When Sn2PtS4Se2 (C2/m) is calculated with r²SCANh, the calculated bandgap is 1.19 eV. We ran GGA-PBEsol on NaAu$_{2}$PO$_{4}$ (I-42m) and found that its electronic DOS in a window of about ±0.2 eV centered on the Fermi energy is 0.131 states/eV per atom. We ran r²SCAN on Mn$_{3}$Al$_{2}$B$_{2}$ (Cmmm) (ferromagnetic configuration) and found that its electronic DOS in a window of about ±0.4 eV centered on the Fermi energy is 0.403 states/eV per atom, its spin polarization near the Fermi level is -8.86 % and its largest local magnetic moment (spin contribution) is 2.947 μB. We ran HSE on MnFe4Al3 (P4/mmm) (-1% uniaxial strain along [001]) and found that its electronic DOS in a window of about ±0.2 eV centered on the Fermi energy is 0.277 states/eV per atom, its spin polarization near the Fermi level is -27.27 %, its largest local magnetic moment (spin contribution) is 4.070 μB, its strain energy is 24.64 meV per atom and its stress along the uniaxial loading direction (positive for tension) is 9.005 GPa. When TiS (P-6m2) (+2.4% biaxial strain in the (11-20) plane) is calculated with HSE, the electronic DOS in a window of about ±0.2 eV centered on the Fermi energy is 0.088 states/eV per atom. When Ti$_{2}$PtNiSi$_{2}$ (R3m) is calculated with GGA-PBEsol, the stiffness matrix element C44 is 79.42 GPa, the ν$_{H}$ is 0.295, the polycrystalline P-wave velocity is 6.237 km/s, the speed of sound (shear waves, polycrystal) is 3.361 km/s and the Θ$_{D}$ (elastic) is 449.3 K. We ran PBEsol+DMFT on PdCo$_{2}$Pt$_{5}$Ni$_{2}$ (P2/m) and found that its largest long-lived d-shell local moment in the paramagnetic state is 1.314 μB, its largest instantaneous d-shell magnetic moment is 1.813 μB and its mass enhancement factor is 2.266. When C$_{3}$Br$_{5}$AuClN (P2$_{1}$/m) is calculated with rVV10 (remark: doubtful: the cell's symmetry or starting geometry may have kept it from a lower structure), the effective mass of electrons is 1.14 mₑ.